Simulation summary

* InAl3As4 (P-43m, #215), tungsten at an interstitial site, ordered phase of the alloy: r²SCAN with HSE06 band edges (remark: a lower state may be missing; spin-orbit coupling matters here, and is left out; less sure for a partly filled d or f shell; a charge may not be stable; an unsure finite-size correction) transition level above valence band (+3/+2) 0.13 eV, transition level below conduction band (+3/+2) 2.02 eV
* H-decorated V_S near the interface of h-BN on 1L MoS2, located in the single layer of MoS2, 1.5 Å off interface #1: HSE06+D3(BJ) (remark: one site in one model; this method missed its lab check) isotropic Mo-95 hyperfine coupling of the atom with the most spin (charge state -2) 59.3 MHz
* clean α-Al2O3(0001) surface, Cl atom (bonded to Sn; one of 2 alike) of intact adsorbed SnCl4, θ = 0.73 nm⁻²: PBEsol ΔSCF on r²SCAN+rVV10 geometries (remark: its lab check passed, but had no case like this; partly dissociated, with a bond stretched by over 18%; at best metastable, as a reacted form is lower) core-level Cl 2p3/2 binding energy (from the vacuum level of the adsorbate-free surface, calibrated to one measured line) 203.13 eV
* free-standing (100) slab of antipolar orthorhombic (Pbca) Hf0.5Zr0.5O2 with 4 cation layers, clean slab, Hf and Zr on alternating planes, indexed to a 10.0 × 5.2 × 5.1 Å bulk cell: one-shot HSE06 on r²SCAN+rVV10 orbitals and geometries (remark: not checked against measurements; it may have no barrier to the lower form; only metastable) surface energy (mean of both faces) 1.84 J/m2, energy relative to the bulk monoclinic (P21/c) phase 817.0 meV per cation